monoclinic BaMnBr6 in C2/c by r2SCAN+U+rVV10 shifted to the HSE06 gap -> long-wavelength refractive index 2.69, high-frequency dielectric constant 7.23, refractive index at 589 nm 1.43, long-wavelength refractive-index anisotropy 0.400, Δn at 589 nm 0.567, direct absorption edge (α = 1 μm⁻¹) 0.91 eV
orthorhombic Ca11Au4Sn9 in Cmmm by DFT (r2SCAN) -> enthalpy of formation -0.73 eV atom⁻¹
monoclinic NaIn(AsO4)F in C2/c by DFT (r2SCAN) -> n-type DOS effective mass 0.42 m_0, 300 K effective density of conduction-band states N_C 6.8e+18 per cm³, energy separation to the next conduction band 2.49 eV, effective mass (holes) 4.5 m_0, m_dh* 5.7 m_0, effective density of states in the valence band at 300 K 3.4e+20 per cm³
monoclinic Co2Zn3Ga7 in C2/c by DFT (r2SCAN) -> first-neighbor distance r(Co–Ga) 2.36 angstrom, first-neighbor distance r(Co–Zn) 2.44 angstrom
monoclinic C12H14CdI2N2 in C2/c by r2SCAN+rVV10 shifted to the HSE06 gap -> direct absorption edge (α = 1 μm⁻¹) 4.66 eV, computed energy difference ΔE (absorption onset minus band gap) 0.34 eV, direct absorption edge (α = 10 μm⁻¹) 4.75 eV, 589 nm absorption coefficient due to k-conserving transitions 0.00 per μm, theoretical maximum power conversion efficiency of a 0.5 μm thick solar cell from direct absorption 0.0 %
trigonal Tl3IBr2 in P-3m1 by r2SCAN+rVV10 -> first-neighbor distance r(Tl–Br) 3.30 angstrom, first-neighbor distance r(Tl–I) 3.47 angstrom
triclinic AgCuF5 in P-1 by r2SCAN+U -> computed band gap E_g 0.82 eV
monoclinic Na2PaU2S6 in C2/m by r2SCAN+rVV10 -> sulfur 3p occupation number per atom 4.6, sulfur 3p band centre (filled states only, valence band top at zero) -3.76 eV
orthorhombic La2Zn3Si6 in Cmcm by DFT (r2SCAN) -> imaginary part of the interband dielectric function at 3 eV 24, imaginary part of the interband dielectric function at 5 eV 10
orthorhombic Ba2AgBi3 in Pmm2 by r2SCAN+rVV10 -> stiffness coefficient c44 0.6 GPa, stiffness coefficient c55 9.5 GPa, stiffness coefficient c66 15.8 GPa
rhombohedral Sc3Ni8Ge in R3m by DFT (r2SCAN) -> ρλ figure of merit along the worst transport axis 23.4 ×10⁻¹⁶ Ω m²
tetragonal ErZnAsO in P4/nmm by DFT (r2SCAN) -> first-neighbor distance r(Er–O) 2.22 angstrom, first-neighbor distance r(Zn–As) 2.53 angstrom